WC predicts that a neutral silicon vacancy (V_Si) (7-fold site) in TiNiSi4 [R-3m, no. 166] (24-atom simulation cell) has a density of states within about 0.4 eV of the Fermi level of 0.434 states/eV per atom.
HSE06@PBE predicts that the (11-20) surface of MgCdS2 [P3m1] (6.1 Å film) has an ionization energy of 6.87 eV.
GGA-PBEsol predicts that a (10-10) thin film of CsY (about 8 Å thick, with potassium in place of the outermost cesium) has a calculated band gap of 0.00 eV.
In experiments on Mn2Sb (tetragonal, P4/nmm), the density is 7 g/cm³ (298 K). GGA-PBEsol predicts that Mn2Sb [P4/nmm] (remark: not the ground state) has a lattice constant a of 3.863 Å, a lattice constant c of 6.202 Å, a density of 8.313 g/cm³, a mean distance to the nearest neighbour of 2.608 Å and a shortest distance between two atoms of 2.586 Å.
PBE+D3(BJ) gives a sheet of WMoS4 [Pmma] (3 layers) an electron affinity of 4.26 eV.
MACE-MPA-0 (machine-learned potential) predicts that a neutral niobium vacancy (Vac_Nb) (site 1 of 3) in Nb3VSe8 [P3m1, no. 156] (36-atom supercell, elemental reference states) (remark: doubtful: it includes the strain energy of another functional's geometry) has a formation energy of 3.98 eV.
HSE predicts that an ultrathin sheet of ordered MoSe0.25S0.75Te (remark: doubtful) has an ionization energy of 4.88 eV.
PBEsol+D3(BJ) predicts that a (0 1 0) slab of ordered Hg0.25Zn0.75S [Cm, no. 8] (9.6 Å thin film) has a calculated smallest direct gap of 1.815 eV.
SevenNet-0 (machine-learned potential) gives BGaAlSb3 [P3m1, no. 156] a volume of 25.2 Å³ per atom.
GGA-PBEsol gives a (0 1 0) slab of LiSr2Ge3 [Pnnm, no. 58] (5.9 Å thin film) a surface energy of 0.44 J/m².
PBE+D3(BJ) gives a (0 1 0) slab of La2OS2 [Pnma, no. 62] (8.1 Å thin film) (remark: doubtful: it includes the strain energy of another functional's geometry) a surface energy of 1.20 J/m².
r2SCAN+rVV10 gives Mn2Fe3Ni7 [Fmmm, no. 69] (remark: doubtful: it includes the strain energy of another functional's geometry) a formation energy of -0.13 eV per atom.
GGA-PBE predicts that YScInN3 [P3m1, no. 156] has an elastic constant C33 of 325.8 GPa and an elastic constant C44 of 78.45 GPa.
r²SCAN predicts that SnSi7Ge3C5 [Cm, no. 8] has a bulk modulus of 127 GPa.
GGA-PBEsol gives a (1 0 0) slab of SrSnP [P4/nmm, no. 129] (8.6 Å thin film) a work function of 3.43 eV.
GGA-PBEsol predicts that ordered Cs0.5K0.5BiO3 [Fm-3m, no. 225] has a calculated band gap of 0.00 eV.
GGA-PBE gives a (0 0 1) slab of ordered Hf0.5Zr0.5O2 [P2_1/c, no. 14] (8.0 Å thin film) a calculated smallest direct gap of 3.321 eV.
r2SCAN+rVV10 predicts that a neutral S vacancy (site 2 of 2) in Pt2S2SeTe [P3m1] (24-atom cell, from the pure elements) (remark: doubtful: it includes the strain energy of another functional's geometry) has a formation energy of 1.94 eV.
As measured, PbTe (Fm-3m) has a band gap of 0.3 eV (298 K). r²SCAN predicts that PbTe [P63/mmc] has a calculated band gap of 0.38 eV.
SevenNet-l3i5 (machine-learned potential) predicts that neutral antisite cobalt on the vanadium sublattice (Co_V) in VCoSi [F-43m, no. 216] (24-atom supercell, elemental reference states) has a formation energy of 1.14 eV.
DFT-LDA predicts that an ultrathin sheet of PbGePBr [Pmn2_1, no. 31] (1 layer thick) (remark: doubtful: it includes the strain energy of another functional's geometry) has a formation energy of -0.39 eV per atom.
PET-OMAD-S (machine-learned potential) predicts that a neutral rhenium vacancy (V_Re) in W3Re [Pm-3n, no. 223] (supercell of 32 atoms, under rhenium-rich conditions) has a formation energy of 3.91 eV.
PBE+D3(BJ) predicts that TaZrTeS3 [Pm] has a mean distance from S to its 3 nearest neighbours of 2.514 Å and a mean distance from Te to its 3 nearest neighbours of 2.832 Å.
GGA-PBE gives KNaPbN2 [P-4m2, no. 115] a lattice constant a of 4.101 Å, a lattice constant c of 6.443 Å, a density of 4.556 g/cm³, a mean distance to the nearest neighbour of 2.466 Å and a mean distance from N to its 4 nearest neighbours of 2.355 Å.